Simulation summary

[r²SCAN] rhombohedral Bi6SeO12 (space group #148): second-order elastic constant C11 = 96.4 GPa, second-order elastic constant C12 = 51.7 GPa, second-order elastic constant C13 = 55.6 GPa, second-order elastic constant C33 = 214 GPa, second-order elastic constant C44 = 16.8 GPa, second-order elastic constant C14 = 13.9 GPa
[r²SCAN] BaZn3(BO3)2F2 (space group P-3): DOS effective mass md* of the conduction band = 0.46 m_e, effective DOS Nc (T = 300 K) = 7.7e+18 cm^-3, E_CB2 − E_CB1 = 2.27 eV, effective mass of a hole (m*h) = 3.7 m_e, mh* (DOS) = 16 m_e, Nv at room temperature = 1.6e+21 cm^-3
[r2SCAN+rVV10 shifted to the HSE06 gap] monoclinic In3Na2RbBr6 (space group #12): refractive index n (λ → ∞) = 2.00, high-frequency dielectric constant = 4.00, 589 nm refractive index = 2.10, Δn (long-wavelength limit) = 0.035, birefringence Δn at 589 nm = 0.041, Vd = 13
[r²SCAN] orthorhombic Au6MnMg5 (space group #71): Mn 3d contribution to N(EF) in states per eV per Mn atom = 0.38, Au 5d contribution to N(EF) in states per eV per Au atom = 0.049